Computed values

TaNbP2 (Imm2), -3% biaxial strain in the (010) plane, other dimensions held by HSEsol → calculated bandgap 0.00 eV
rutile GeO2 (P42/mnm) by GLLB-SC → calculated bandgap 3.44 eV; vs lab value: band gap 4.6 eV (rutile)